Compound  System  Functional  Result
HI adsorbed on Ru(0001) precovered with 1.3 cod per nm²  1.59 nm² cell, cod: 1,5-cyclooctadiene  rev-vdW-DF2  minimum adsorbate–surface I–Ru distance 2.71 Å; I–H bond distance in the adsorbate 1.78 Å
atomic I adsorbed on Ru/Si-terminated CsCl-type RuSi(110) precovered with 6.2 CO per nm²  0.97 nm² cell  rev-vdW-DF2  minimum adsorbate–surface I–Ru distance 2.87 Å; minimum adsorbate–surface I–Si distance 3.00 Å